Calculated properties

[HSE06 + spin-orbit coupling] NH4GaF4 [I4/mcm], electrons: Seebeck coefficient at 300 K (doping 1e+18 per cm³) = -409 μV/K, Seebeck coefficient at 300 K (doping 1e+19 per cm³) = -218 μV/K, Seebeck coefficient at 300 K (doping 1e+20 per cm³) = -71 μV/K